Simulation summary

diffusion of Bi along the fcc Ir Σ5 (210)[001] symmetric tilt GB / RPBE (remark: the same calculation in r2SCAN missed its lab check) / energy of Bi in the substitutional position above its ground-state configuration there 0.45 eV / relative energy of the substitutional Bi–vacancy pair on Ir sites, referenced to the most stable Bi state there 0.00 eV / energy penalty for Bi as an interstitial or interstitialcy relative to its most stable state there 2.05 eV